DFT results

According to r2SCAN meta-GGA, the recoil ejection of SiCl from the surface of Si(100)-(2×1) surface with one OH and one H per dimer (all OH on one side of the dimer row) after substitution of Cl for OH at 3.4 sites/nm² (T = 0 K, supercell area 1.18 nm², outward normal recoil of the whole SiCl species, with its Si atom 1.95 Å deeper than the topmost atom and 3 Si–Si bonds to the surface) (remark: Bader's method divides the host's own bonds unreliably) has a Bader charge on the kicked Si atom before the kick of 0.63 e and an average net atomic charge (Bader) per Si atom bonded to it before the recoil is applied of 0.25 e.